Computed values

1. SnGe2N4 in Imma: PBEsol (remark: doubtful) static relative permittivity 17.5
2. NaSr2AsI2 in P-6m2: PBEsol (remark: doubtful) static relative permittivity 11.6
3. MgCdTe2 in R3m: PBEsol (remark: doubtful) static relative permittivity 9.6
4. silica in C2/c, no. 15, [010] axis strained by -4.5%, remaining dimensions unchanged: PBEsol static relative permittivity 4.1 [experimental value: unstrained SiO2 (amorphous): static permittivity 3.9 (298 K)]
5. Li6O2ClBr in P4/mmm, no. 123, +3.6% axial strain in the [001] direction: PBE static relative permittivity 16.9
6. TaNbV2O10 in Pm, no. 6, +2.4% equibiaxial strain in (100): PBEsol static relative permittivity 82.0
7. sodium iodide in Fm-3m, no. 225: LDA static relative permittivity 6.9 [experimental value: static permittivity 7.3 (single crystal, 293 K, at 1 kHz)]
8. Cd3F2Br4 in I4/mmm, no. 139: r2SCAN static relative permittivity 13.5